thermal atomic layer deposition of Mo5Si3 from MoI4 followed by SiH3Cl on the Si-terminated Mo5Si3(110) surface, doses: 10 Pa for 2 s then 100 Pa for 10 s, with 5 s purges by a mean-field microkinetic model on r2SCAN+rVV10//rev-vdW-DF2 (worse than guessing on published processes) (remark: this model missed its lab check; growth from the precursor alone may be false; some by-products' volatility is assumed; no growth of Mo5Si3; that may be false, as this functional puts deposition too far uphill) -> net growth per cycle of molybdenum at a deposition temperature of 100 °C 0.00 atoms/nm², net growth per cycle of silicon at a deposition temperature of 100 °C 0.00 atoms/nm², net growth per cycle of molybdenum at a deposition temperature of 200 °C 0.00 atoms/nm², net growth per cycle of silicon at a deposition temperature of 200 °C 0.00 atoms/nm², net growth per cycle of molybdenum at a deposition temperature of 300 °C 0.00 atoms/nm², net growth per cycle of silicon at a deposition temperature of 300 °C 0.027 atoms/nm²
thermal atomic layer deposition of Mo on the (111) face of molybdenum from bis(η6-ethylbenzene)molybdenum(0) and then O3, doses: 10 Pa for 2 s then 100 Pa for 10 s, with 5 s purges, PhEt: ethylbenzene by a mean-field microkinetic model on r2SCAN+rVV10//rev-vdW-DF2 (worse than guessing on published processes) (remark: this model missed its lab check; the growth of metal is probably false, as such processes give oxides; the precursor already loosens a ligand as it lands; the model has no sink for the precursor's carbon, so any that stays limits growth; saturation is unsure, as dense layers rebuild the surface; no growth of Mo, with solid MoO2 favoured; that may be false, as this functional puts deposition too far uphill; the precursor alone deposits more if its residues can form a compound) -> net growth per cycle of molybdenum at a deposition temperature of 100 °C 0.00 atoms/nm²
MoBr4/SiH4 thermal ALD of MoSi2 on Mo/Si-terminated tetragonal MoSi2(110), doses: 10 Pa for 2 s then 100 Pa for 10 s, with 5 s purges by a mean-field microkinetic model on r2SCAN+rVV10//rev-vdW-DF2 (worse than guessing on published processes) (remark: this model missed its lab check; growth from the precursor alone may be false; no growth of MoSi2; that may be false, as this functional puts deposition too far uphill) -> net growth per cycle of molybdenum at a deposition temperature of 100 °C 0.00 atoms/nm², net growth per cycle of silicon at a deposition temperature of 100 °C 0.00 atoms/nm², net growth per cycle of molybdenum at a deposition temperature of 200 °C 0.00 atoms/nm², net growth per cycle of silicon at a deposition temperature of 200 °C 0.00 atoms/nm², net growth per cycle of molybdenum at a deposition temperature of 300 °C 0.00 atoms/nm², net growth per cycle of silicon at a deposition temperature of 300 °C 0.00 atoms/nm²
thermal MoCl5/(CH3)2NNH2 ALD of Mo2N on β-Mo2N(001) with Mo/N termination, doses: 10 Pa for 2 s then 100 Pa for 10 s, with 5 s purges by a mean-field microkinetic model on r2SCAN+rVV10//rev-vdW-DF2 (worse than guessing on published processes) (remark: this model missed its lab check; the model lacks some of a nitride's states, so a lack of growth may be false; no growth of Mo2N, with solid MoCl2 favoured; that may be false, as this functional puts deposition too far uphill) -> net growth per cycle of molybdenum at a deposition temperature of 100 °C 0.00 atoms/nm², net growth per cycle of nitrogen at a deposition temperature of 100 °C 0.00 atoms/nm², net growth per cycle of molybdenum at a deposition temperature of 200 °C 0.00 atoms/nm², net growth per cycle of nitrogen at a deposition temperature of 200 °C 0.00 atoms/nm², net growth per cycle of molybdenum at a deposition temperature of 300 °C 0.00 atoms/nm², net growth per cycle of nitrogen at a deposition temperature of 300 °C 0.00 atoms/nm²